Calculated properties

hybrid DFT (HSE06) predicts that ordered Cs0.5Rb0.5Ag3Se2 (space group Cm, No. 8) has a ρ_calc of 6.188 g/cc, a mean nearest-neighbor separation of 2.788 Å, a cell parameter a of 16.87 Å, a b of 4.462 Å, a unit-cell parameter c of 9.189 Å and a lattice parameter β (conventional cell) of 113.5 °.